Task: estimate the r2SCAN result for the (11-20) face of GaAl₂P₃ in P3m1, No. 156 (7.7 Å film).
Answer: surface energy 0.99 J/m2

Task: estimate the LDA result for the (11-20) face of GaBAsSb in R3m, No. 160 (7.6 Å film).
Answer: surface energy 0.89 J/m2

Q: What does PBEsol give for the (11-20) face of V₂CSi in R-3m, No. 166 (4.3 Å film)?
A: The surface energy is 2.59 J/m2.

Q: What does r2SCAN give for the (110) face of V in Im-3m, No. 229 (8.4 Å film)?
A: The surface energy is 2.62 J/m2.
In the lab, V (bcc, Im-3m) shows a mean surface energy of 2.5 J/m².

Q: What does MACE-MPA-0 (machine-learned potential) give for the (100) face of Hf₃Zr₂TiN₆ in C2/m, No. 12 (14.2 Å film)?
A: The surface energy is 2.36 J/m2.

Task: estimate the LDA result for the (11-20) face of BaAgAs in P6₃/mmc, No. 194 (6.8 Å film).
Answer: surface energy 0.96 J/m2

Q: What does PBEsol give for the (010) face of ordered Hf₀.₅Ti₀.₅Si in P2₁/m, No. 11 (9.3 Å film) (remark: doubtful: it includes the strain energy of another functional's geometry)?
A: The surface energy is 2.15 J/m2.

Task: estimate the r2SCAN+D4 result for the (11-20) surface of InGaAsP in P3m1 (8.3 Å film) (remark: doubtful: it includes the strain energy of another functional's geometry).
Answer: surface energy 0.70 J/m2

Task: estimate the MACE-MPA-0 (machine-learned potential) result for the (110) face of BaFe₂S₃ in Cmcm, No. 63 (6.8 Å film).
Answer: surface energy 0.31 J/m2

Q: What does PBE+D3(BJ) give for the (110) face of Ge₂N₂O in Imm2, No. 44 (11.8 Å film) (remark: doubtful: it includes the strain energy of another functional's geometry)?
A: The surface energy is 1.66 J/m2.

Q: What does PBEsol give for the (110) face of TiAu₂ in I4/mmm, No. 139 (4.8 Å film)?
A: The surface energy is 1.36 J/m2.

Task: estimate the LDA result for the (010) face of ordered MgSe₀.₇₅Te₀.₂₅ in Cm, No. 8 (4.3 Å film) (remark: doubtful: it includes the strain energy of another functional's geometry).
Answer: surface energy 0.49 J/m2

Q: What does PBE give for the (100) face of CaFeCoAs₂ in I-4m2, No. 119 (5.8 Å film) (remark: doubtful: the cell's symmetry or starting geometry may have kept it from a lower structure)?
A: The surface energy is 1.36 J/m2.

Task: estimate the PBE result for the (11-20) face of ordered AlAs₀.₅Sb₀.₅ in R3m, No. 160 (10.5 Å film) (remark: doubtful: it includes the strain energy of another functional's geometry).
Answer: surface energy 0.55 J/m2

Q: What does PBE give for the (10-10) surface of wurtzite AlAs in P63mc (7.0 Å film)?
A: The surface energy is 0.61 J/m2.

Q: What does PBEsol give for the (100) surface of LiSc in P4/nmm (8.0 Å film)?
A: The surface energy is 0.94 J/m2.